DFT results

Calculations on interstitial Be in Ta3Ge in I-4 with r2SCAN yield a volume that one added Be atom takes up of 8.6 Å³ and a change of the cell's net moment with one Be atom added of 0.00 μB.
With r2SCAN, we obtain for Be at an interstitial site ($\mathrm{Be_{i}}$) in Ta$_{3}$Al$_{2}$N in P4$_{1}$32 (remark: with one N atom pushed out of its site) a volume that one added Be atom takes up of 13.8 Å³.
Calculations on Be at an interstitial site ($\mathrm{Be_{i}}$) in n = 3 Ruddlesden–Popper Sr$_{4}$Ti$_{3}$O$_{10}$ with r2SCAN yield a volume that one added Be atom takes up of 13.6 Å³ and a change of the cell's net moment with one Be atom added of 0.00 μB.
Calculations on Be at an interstitial site ($\mathrm{Be_{i}}$) in V$_{5}$C$_{2}$ in C2/c with r2SCAN (remark: with one C atom pushed out of its site) yield a volume that one added Be atom takes up of 11.1 Å³.